PtSSe (R-3m), R-3m site ordering, fraction of unlike pairs = 38% | GFN1-xTB (tight binding) (remark: doubtful: it includes the strain energy of another functional's geometry) | energy relative to the R-3m order with 25% unlike pairs 0.290 meV/atom